DFT results

* zinc-blende InP (F-43m), Be on In's site next to a vacancy of P, charge 0, Cs symmetry, local vibrational mode: the 8th highest of 9, in a phonon gap: r²SCAN share of the mode's kinetic energy (on a P 2.17 Å from the defect's Be, the highest in share of 3 such) 0.39, share of the mode's kinetic energy (on a P 2.17 Å from the defect's Be, the 2nd highest in share of 3 such) 0.15, share of the mode's kinetic energy (on the defect's Be) 0.11, share of the mode's kinetic energy (on a P 2.17 Å from the defect's Be, the 3rd highest in share of 3 such) 0.07